Simulation summary

With HISS, we obtain for silver on the zirconium site in monoclinic zirconium(IV) oxide (total magnetization (μB): 1 for q = -2, 0 for q = -3) (remark: the host also self-traps holes; such barriers missed their lab check, and real ones can be far lower) a Marcus barrier for hole capture in charge state -3 of 0.78 eV.